According to ωB97X-D3(BJ), gaseous InF3(SMe2) (name: (dimethyl sulfide)trifluoroindium) has a largest F-In-S angle of 107 degrees.